Calculated properties

rock-salt zirconium nitride, B_N defect, 1/16 substitution by DFT-LDA (remark: doubtful: it includes the strain energy of another functional's geometry) -> substitution energy 3.14 eV